Simulation summary

[transition-state theory on rev-vdW-DF2//r2SCAN+rVV10] amorphous Al2O3 with 7.2×10¹⁴ OH/cm², WF6 adsorbed on a full inhibitor layer of aniline (bound by aniline + OH* → C6H6N* + H2O; 4.5 per nm²), less one molecule per cell,, 1.11 nm² cell, gas at 10 Pa (remark: not checked against measurements; one patch of a glass that a learned potential made; the slab has a lower form; with estimated vibrations): log10 θeq of the intact molecule at 400 °C, neglecting reactions = -10.6
[transition-state theory on optB88-vdW//r2SCAN+rVV10] amorphous SiO2 with 4.1×10¹⁴ OH/cm², bis(2,4-dimethylpentadienyl)ruthenium adsorbed on a full inhibitor layer of bis(dimethylamino)dimethylsilane (bound by SiMe2(NMe2)2 + H* → SiC4H12N* + C2H7N; 2.1 per nm²), less one molecule per cell,, 1.45 nm² cell, gas at 10 Pa (remark: not checked against measurements; one patch of a glass that a learned potential made; the reference layer relaxed to a lower form; the slab has a lower form; with estimated vibrations): log10 θeq of the intact molecule at 250 °C, neglecting reactions = -5.5
[transition-state theory on optB88-vdW//r2SCAN+rVV10] bare W(110), (cyclopentadienyl)trimethoxohafnium adsorbed on a full inhibitor layer of acetic acid (bound by AcOH → C2H3O2* + ½ H2; 7.4 per nm²), less one molecule per cell,, 1.48 nm² cell, gas at 10 Pa (remark: not checked against measurements; with estimated vibrations): log10 θeq of the intact molecule at 250 °C, neglecting reactions = -10.6
[transition-state theory on rev-vdW-DF2//r2SCAN+rVV10] clean TiN (100) facet, RuO4 adsorbed on a full inhibitor layer of butylamine (bound by BuNH2 → C4H10N* + ½ H2; 5.6 per nm²), 1.78 nm² cell, gas at 10 Pa (remark: not checked against measurements; its electronic state is in doubt; with estimated vibrations): log10 θeq of the intact molecule at 250 °C, neglecting reactions = 0.0
[transition-state theory on optB88-vdW//r2SCAN+rVV10] bare Mo(110), MoCl5 adsorbed on a full inhibitor layer of pyridine (bound by pyridine → C5H4N* + ½ H2; 4.6 per nm²), less one molecule per cell,, 1.54 nm² cell, gas at 10 Pa (remark: not checked against measurements; the adsorbed precursor is ionized, so this holds only at about one per cell; with estimated vibrations): log10 θeq of the intact molecule at 400 °C, neglecting reactions = 0.0
[transition-state theory on optB88-vdW//r2SCAN+rVV10] clean Ru(0001) surface, butylphosphonic acid adsorbed, 1.01 nm² cell, gas at 10 Pa (remark: not checked against measurements): log10 θeq of the intact molecule at 250 °C, neglecting reactions = -0.2
[transition-state theory on rev-vdW-DF2//r2SCAN+rVV10] a-Si3N4 slab terminated by NH2 (4.3 nm⁻²) and NH (4.3 nm⁻²), tricarbonyl(1,3-cyclohexadiene)ruthenium adsorbed on a full inhibitor layer of acetic acid (bound by AcOH + NH2* → C2H3O2* + NH3; 4.3 per nm²), less one molecule per cell,, 1.16 nm² cell, gas at 10 Pa (remark: not checked against measurements; one patch of a glass that a learned potential made; the slab has a lower form; with estimated vibrations): log10 θeq of the intact molecule at 250 °C, neglecting reactions = -8.8
[transition-state theory on optB88-vdW//r2SCAN+rVV10] bare Cu(111), HfCl4 adsorbed on a full inhibitor layer of HCOOH (bound by HCOOH → CHO2* + ½ H2; 6.7 per nm²), less one molecule per cell,, 1.48 nm² cell, gas at 10 Pa (remark: not checked against measurements; with estimated vibrations): log10 θeq of the intact molecule at 250 °C, neglecting reactions = 0.0